Simulation summary

Within HSE06-D3(BJ) on r²SCAN+rVV10 geometries, one N2 molecule on free-standing graphene with a six-atom hole (one ring) (remark: r2SCAN+rVV10 missed its lab check on the few such cases measured; a lower path may be missing; the gas bonds to the opening on its way, and may stay there; the molecule can also react with the sheet; partly strain, at r2SCAN+rVV10's lattice constant) is found to have a saddle-point energy for passage through the sheet, referenced to the gas phase of 0.49 eV and a ΔE‡ for passage through the sheet from the physisorption well of 0.62 eV.
Within HSE06-D3(BJ) on r²SCAN+rVV10 geometries, one NH3 molecule on free-standing monolayer h-BN with a 13-atom hole (the three rings about one B) whose 9 rim atoms each carry one H (remark: r2SCAN+rVV10 missed its lab check on the few such cases measured; partly strain, at r2SCAN+rVV10's lattice constant; only a gas that has settled in a well meets a barrier) is found to have a saddle-point energy for passage through the sheet, referenced to the gas phase of -0.252 eV.
a lone CH4 molecule on free-standing monolayer 1H-MoS2 with a hole of one ring made by removing three Mo and three S columns was studied in rev-vdW-DF2 on r²SCAN+rVV10 geometries (remark: r2SCAN+rVV10 missed its lab check on the few such cases measured; the empty sheet may be in a higher spin state; one such state, which may not be the lowest), where its energy relative to the free gas when chemisorbed equals -0.42 eV.
Within RPBE-D3(0) on r²SCAN+rVV10 geometries, one Ne atom on free-standing monolayer 1H-MoS2 with a vacancy of one Mo and three of its S neighbours (cut from the upper face) (remark: r2SCAN+rVV10 missed its lab check on the few such cases measured; the defect has reconstructed, with an atom moved to another site; partly strain, at r2SCAN+rVV10's lattice constant) is found to have a saddle-point energy for passage through the sheet, referenced to the gas phase of 2.92 eV and a permeation barrier measured from the upper-side physisorbed state of 2.97 eV.